Calculated properties

formula & symmetry & system & functional & result \\
\hline
hexagonal Ti$_2$Fe$_3$Si & P6$_3$/mmc & - & r2SCAN & net magnetic moment μ 0.7 Bohr magnetons per atom \\
orthorhombic Hf$_3$Ir$_2$CuInSb$_2$ & Imm2 & (010) surface & PBEsol & surface energy per unit area 1.8 J m-2 \\
cubic CuGa$_5$O$_8$ & F$\bar{4}$3m & - & r2SCAN & calculated density 6.22 g/cm³; E$_{compound}$ − E$_{competing}$ phases 82 meV atom⁻¹; cohesive energy (E$_{coh}$) 4.76 eV per atom \\
orthorhombic Co$_2$NiPt$_3$ & Cmmm & (010) surface & r2SCAN & work function φ 5.0 eV \\
monoclinic Mg$_{10}$Mn$_3$O$_{16}$ & C2/m & - & r2SCANh & net magnetic moment μ 0.0 Bohr magnetons per atom \\
orthorhombic IrAsSe & Pca2$_1$ & - & r2SCAN+rVV10 & formation energy per atom -0.6 eV per atom \\
tetragonal Nb$_4$SiS$_4$ & I4/mcm & - & r2SCAN & V/N 28 A^3/atom \\
rhombohedral La$_4$HfIr$_3$O$_{14}$ & R$\bar{3}$m & (0001) surface & r2SCAN & surface energy per unit area 1.2 J m-2 \\
tetragonal CuBSe$_2$ & P$\bar{4}$m2 & - & r2SCAN+rVV10 & bulk elastic modulus 100 GPa \\
orthorhombic tricobalt boride (Co$_3$B) & Pnma & (110) surface & r2SCAN & surface energy per unit area 2.5 J m-2 \\
Ni2SeS & R3m & - & r2SCAN & calculated density 6.35 g/cm³; E$_{compound}$ − E$_{competing}$ phases 30 meV atom⁻¹; cohesive energy (E$_{coh}$) 4.08 eV per atom; total density of states (TDOS) at E$_F$ 0.37 per eV per atom \\
orthorhombic PbSnO$_4$ & Cmmm & - & r2SCAN & V/N 13 A^3/atom \\
ScTaMnFeSi2 & Pmc21 & - & r2SCAN & V/N 15 A^3/atom \\
orthorhombic IrPt$_3$Cu$_2$In$_2$ & Fmmm & - & r2SCAN & calculated density 15.40 g/cm³; cohesive energy (E$_{coh}$) 4.89 eV per atom; total density of states (TDOS) at E$_F$ 0.364 per eV per atom \\
monoclinic LiAg$_{24}$Ca$_7$F$_{48}$ & Cm & - & r2SCAN & calculated density 5.02 g/cm³; E$_{compound}$ − E$_{competing}$ phases 67 meV atom⁻¹; cohesive energy (E$_{coh}$) 3.61 eV per atom \\
hexagonal La$_4$Be$_{63}$Si$_4$ & P$\bar{6}$ & element: Si & r2SCAN & γ (most stable face and termination) 1.55 J m-2; work function of the most stable termination of the lowest-energy surface 4.89 eV; top-view Si coverage of the most stable facet 59 % \\
tetragonal Co$_3$Ni$_4$ & I4/mmm & - & r2SCAN & V/N 11 A^3/atom \\
rhombohedral Cu$_3$MoAsSe$_3$ & R3m & (11$\bar{2}$0) surface & r2SCAN & surface energy per unit area 0.7 J m-2 \\
tetragonal Hf$_2$SnO$_6$ & P4$_2$/mnm & Sc$_{\mathrm{Hf}}$ center & r2SCAN, against HSE06's band edges & dopant acceptor ionisation energy from the valence-band edge 0.71 eV; depth ΔE of the deepest defect level from the closer of E$_c$ and E$_v$ 0.71 eV \\
BaHgTe2 & P21/c & - & r2SCAN+rVV10 & V/N 37 A^3/atom \\
monoclinic NaP$_3$H$_2$ & Cc & - & r2SCAN & formation energy per atom -0.2 eV per atom \\
trigonal Al$_7$Si$_{16}$BC$_{16}$N$_8$ & P3m1 & - & HSE06 & calculated E$_{gap}$ 3.3 eV \\
tetragonal Bi$_2$PdO$_4$ & P4/ncc & - & HSE06 & calculated E$_g$ (direct) 2.11 eV \\
Sm4Re3Al5 & P21/m & (021) surface & r2SCAN & surface energy per unit area 1.5 J m-2 \\
monoclinic Sc$_8$C$_2$N$_3$ & C2/m & - & r2SCAN & net magnetic moment μ 0.0 Bohr magnetons per atom \\
monoclinic RbSr$_3$AsI$_4$ & P2$_1$/m & - & r2SCAN & bulk elastic modulus 12 GPa \\
orthorhombic KCuZnTiSe$_3$S & Ama2 & P$_{\mathrm{S}}$ center & the study of a defect (r2SCAN, along one configuration coordinate) & Huang-Rhys factor of the defect 18.2; room-temperature spectral width of the acceptor emission 0.40 eV \\
tetragonal Pt$_2$ThO$_4$ & I4$_1$/a & - & DD-RSH-CAM with spin-orbit coupling & calculated smallest vertical gap relative to the band gap E$_g$, both from DD-RSH-CAM 0.00 eV \\
AcPaC2 & R-3m & - & r2SCAN & calculated density 10.36 g/cm³; E$_{compound}$ − E$_{competing}$ phases 177 meV atom⁻¹; cohesive energy (E$_{coh}$) 6.49 eV per atom; total density of states (TDOS) at E$_F$ 0.61 per eV per atom \\
cubic BaHg$_3$ZnTe$_5$ & P2$_1$3 & - & r2SCAN+rVV10 & formation energy per atom -0.6 eV per atom \\
hexagonal TbAu2TlAs2 & P63/mmc & - & r2SCAN & calculated density 10.38 g/cm³; E$_{compound}$ − E$_{competing}$ phases 67 meV atom⁻¹; total density of states (TDOS) at E$_F$ 0.22 per eV per atom \\
orthorhombic CdV$_7$F$_{16}$ & Immm & (100) surface & r2SCAN+U & ionization energy 4.2 eV \\